DFT results

the C–C scission step star-C4* → CCC* + C* on the Ir (111) facet (star-C4: three bare carbon atoms around a fourth) was studied in harmonic transition-state theory on optB88-vdW//rev-vdW-DF2 (remark: the same calculation in rev-vdW-DF2 missed its lab check on barriers), where its decadic logarithm of the forward rate coefficient in s⁻¹ at 200 °C equals 6.1, its decadic logarithm of the forward rate coefficient in s⁻¹ at 300 °C equals 7.4, its decadic logarithm of the forward rate coefficient in s⁻¹ at 400 °C equals 8.3 and its log10 of the reverse reaction rate per site in s⁻¹ at unit coverages and 300 °C equals 3.8.
Within r²SCAN, Th at the Ir/TiN coincidence phase boundary with (111) planes facing each other and Ti-terminated TiN (interfacial solute density of one atom per 1.02 nm², 16:13 surface cells in coincidence at 13.9°, TiN side strained by 0.8% and 0.8%) (remark: this method missed its lab check; an idealized interface, with no sites tried inside the TiN; the conductor would break within itself first) is found to have a Rice-Wang change in work of separation per solute atom, solute on the Ir fracture surface (negative if embrittling) of -3.79 eV and a change in the Griffith work of interfacial separation due to the solute (solute on the Ir fracture surface) of -0.59 J/m^2.